Simulation summary

Ga3InAsSb3 [R3m], neutral In antisite on the Sb site (next to 3 Ga and 1 In), supercell size: 32 atoms | HSE | density of states within about 0.4 eV of the Fermi level 0.146 states/eV per atom